Calculated properties

Crystal  Symmetry  System  Method  DOS within ~0.2 eV of EF [states/eV per atom]
Ru3 Sc4 Si1  #123  (110)-oriented surface, slab thickness = 4.6 Å  SG4  0.978